RPBE//rev-vdW-DF2 run on the reaction MoCl4* + Zn* → MoCl3* + ZnCl* on Mo(110) precovered with 14.3 Zn per nm², 1.12 nm² cell finished: activation barrier from the separately adsorbed reactants = 0.59 eV
r2SCAN+rVV10//rev-vdW-DF2 run on the reaction AlF* + H* → Al* + HF* on Al-terminated Al3Ta(110) (remark: the same calculation in rev-vdW-DF2 missed its lab check; a lower path, on which other bonds change too, may exist) finished: activation barrier from the separately adsorbed reactants = 1.58 eV
r2SCAN+rVV10//rev-vdW-DF2 run on reaction H2O* + O* → 2 OH* on Ru(0001) precovered with 11.8 O per nm², slab cell with a surface area of 1.02 nm² (remark: the same calculation in rev-vdW-DF2 missed its lab check on clean surfaces' barriers; the layer rearranges into a higher form than its reference, and a lower one may exist) finished: activation barrier from the separately adsorbed reactants = 0.71 eV
optB88-vdW//rev-vdW-DF2 run on the reaction CH3C(CH)O* + O* → CH3C(C)O* + OH* on Rh(111) (remark: the same calculation in rev-vdW-DF2 missed its lab check) finished: activation barrier from the separately adsorbed reactants = 1.58 eV
rev-vdW-DF2 run on surface reaction Co(CH2CHCH2)(CO)3* + O* ⟶ Co(CH2CHCH)(CO)3* + OH* on the Co(0001) slab (remark: this method missed its lab check) finished: activation barrier from the separately adsorbed reactants = 1.07 eV
rev-vdW-DF2 run on reaction of adsorbed TaI2 with adsorbed H to form adsorbed TaI and adsorbed HI on the Si-terminated (10-12) facet of TaSi2 (remark: this method missed its lab check; the surface itself rearranges) finished: activation barrier from the separately adsorbed reactants = 1.66 eV
r2SCAN+rVV10//rev-vdW-DF2 run on the reaction AlCl3* + CuI* → AlCl3I* + Cu* on Al-terminated θ-CuAl2(001) (remark: the same calculation in rev-vdW-DF2 missed its lab check) finished: activation barrier from the separately adsorbed reactants = 0.68 eV
optB88-vdW//rev-vdW-DF2 run on formation of HCl* and OH* from H2O* and Cl* on the Si-terminated (021) surface of C49-TiSi2 (lattice constants a < c < b) (remark: the same calculation in rev-vdW-DF2 missed its lab check) finished: activation barrier from the separately adsorbed reactants = 0.72 eV
r2SCAN+rVV10//rev-vdW-DF2 run on the reaction NH3* + F* → NH2* + HF* on Si-terminated MnP-type RhSi(011) (axes b < a < c) (remark: the same calculation in rev-vdW-DF2 missed its lab check; the saddle is mainly another motion than the bond's breaking; the top lies below the separated reactants or products) finished: activation barrier from the separately adsorbed reactants = 1.53 eV
rev-vdW-DF2 run on RuCl2(CO)3(ad) + SiH3(ad) → RuCl(CO)3(ad) + SiH3Cl(ad) on RuSi(110) (CsCl prototype, Ru/Si termination) (remark: this method missed its lab check; a lower path, on which other bonds change too, may exist; a much lower path may exist) finished: activation barrier from the separately adsorbed reactants = 1.57 eV
rev-vdW-DF2 run on the reaction Co(EtCp)2* + H* → Co(EtCp)* + EtCpH* on Si-terminated CoSi2(111), EtCpH: 1-ethylcyclopentadiene (remark: this method missed its lab check; the path may rise further; only an estimate, as no saddle converged) finished: activation barrier from the separately adsorbed reactants = 2.23 eV
RPBE//rev-vdW-DF2 run on the reaction Cu(dmap)2* + H* → Cu(dmap)* + Hdmap* on Cu(111), Hdmap: 1-dimethylamino-2-propanol, dmap: 1-dimethylamino-2-propoxide (remark: the saddle is only one stage's, and another may be higher; DFT didn't follow the whole path) finished: activation barrier from the separately adsorbed reactants = 0.86 eV
r2SCAN+rVV10//rev-vdW-DF2 run on the reaction Pt(CH3)2* + O* → Pt(CH2)(CH3)* + OH* on Pt(111) (remark: the same calculation in rev-vdW-DF2 missed its lab check) finished: activation barrier from the separately adsorbed reactants = 1.19 eV
r2SCAN+rVV10//rev-vdW-DF2 run on the reaction Ir(cod)* + O* → Ir* + cyclo[CH(O)CH2CH2CHCHCH2CH2CH]* on Ir(211), cod: 1,5-cyclooctadiene (remark: the same calculation in rev-vdW-DF2 missed its lab check; a much lower path may exist; only an estimate, as no saddle converged; further bonds break past the saddle) finished: activation barrier from the separately adsorbed reactants = 3.89 eV
RPBE//rev-vdW-DF2 run on reaction H2O* + O* → 2 OH* on Al-terminated γ-TiAl(110) finished: activation barrier from the separately adsorbed reactants = 0.02 eV
r2SCAN+rVV10//rev-vdW-DF2 run on reaction NH3* + Br* → NH2* + HBr* on Si-terminated ZrSi2(021) (axes c < a < b) (remark: the same calculation in rev-vdW-DF2 missed its lab check) finished: activation barrier from the separately adsorbed reactants = 1.39 eV
optB88-vdW//rev-vdW-DF2 run on Si2H6* + Br* -> SiH3SiH2* + HBr* step on the Si-terminated tetragonal WSi2(112) slab (remark: the same calculation in rev-vdW-DF2 missed its lab check; a lower path, on which other bonds change too, may exist) finished: activation barrier from the separately adsorbed reactants = 1.33 eV
optB88-vdW//rev-vdW-DF2 run on reaction W((CH3)3CN)2(N(CH3)2)2* + H* → W((CH3)3CN)2(N(CH3)2)* + HN(CH3)2* on W(110) (remark: the same calculation in rev-vdW-DF2 missed its lab check) finished: activation barrier from the separately adsorbed reactants = 1.50 eV
r2SCAN+rVV10//rev-vdW-DF2 run on reaction of Ni(tmeda)Cl2* with AlH(CH3)2* to form Ni(tmeda)Cl* and AlH(CH3)2Cl* on Al/Ni-terminated NiAl(110), tmeda: tetramethylethylenediamine (remark: the same calculation in rev-vdW-DF2 missed its lab check; only an estimate, as no saddle converged; further bonds break past the saddle) finished: activation barrier from the separately adsorbed reactants = 0.34 eV
r2SCAN+rVV10//rev-vdW-DF2 run on reaction 2 NH2* → NH3* + NH* on Mo/N-terminated β-Mo2N(001) (remark: the same calculation in rev-vdW-DF2 missed its lab check; the barrier may be too low, as DFT didn't follow the whole path) finished: activation barrier from the separately adsorbed reactants = 0.73 eV
optB88-vdW//rev-vdW-DF2 run on HI_ads + O_ads -> OH_ads + I_ads on NiSi(111) (mixed Ni/Si-terminated) (remark: the same calculation in rev-vdW-DF2 missed its lab check) finished: activation barrier from the separately adsorbed reactants = 0.09 eV
RPBE//rev-vdW-DF2 run on *AlH(CH3)2Cl + *ScCl2 → *Al(CH3)2Cl + *ScHCl2 on the mixed Al/Sc-terminated Al3Sc(111) surface (remark: the barrier may be too low, as DFT didn't follow the whole path; a lower minimum lies just before the saddle) finished: activation barrier from the separately adsorbed reactants = 0.01 eV
optB88-vdW//rev-vdW-DF2 run on the reaction TiI4* + AlCl2* → AlCl2I* + TiI3* on Al-terminated Al3Ti(110) (remark: the same calculation in rev-vdW-DF2 missed its lab check) finished: activation barrier from the separately adsorbed reactants = 0.22 eV
rev-vdW-DF2 run on MoBr2* + H* -> MoBr* + HBr* step on the Si-terminated tetragonal MoSi2(112) slab (remark: this method missed its lab check) finished: activation barrier from the separately adsorbed reactants = 1.89 eV